{"formula": "Bi3SbO2S4", "sg": "Cm, #8", "case": "at 3 GPa", "xc": "SevenNet-l3i5 (machine-learned potential)", "average volume per atom [Å3/atom]": 21}
{"formula": "SnZnSb2", "sg": "I-42d, #122", "case": "-1.5% uniaxial strain along [100]", "xc": "PET-OMat-S (machine-learned potential)", "average volume per atom [Å3/atom]": 33}
{"formula": "Li2HfZr3N6", "sg": "Cm", "case": "at 4 GPa", "xc": "r²SCAN", "average volume per atom [Å3/atom]": 11}
{"formula": "Zn3Au2Ni3", "sg": "P-4m2, #115", "case": "+1.5% uniaxial strain along [001]", "xc": "revTPSS", "average volume per atom [Å3/atom]": 13}
{"formula": "KNaTl2Cl8", "sg": "I-4", "case": "-2% uniaxial strain along [100]", "xc": "r²SCAN", "average volume per atom [Å3/atom]": 28}
{"formula": "HgCu2SiS4", "sg": "I-42m, #121", "case": "at 8 GPa", "xc": "HSE06", "average volume per atom [Å3/atom]": 18}
{"formula": "CsSiN", "sg": "P4/nmm, #129", "xc": "PBEsol", "average volume per atom [Å3/atom]": 31}
{"formula": "WVCN", "sg": "P3m1, #156", "case": "+0.8% uniaxial strain along [1-100]", "xc": "r²SCAN", "average volume per atom [Å3/atom]": 10}